DFT results

monoclinic Pt3S2Se2Te2 (C2/m, no. 12) by BEEF-vdW (remark: doubtful: it includes the strain energy of another functional's geometry) → formation energy -0.29 eV/atom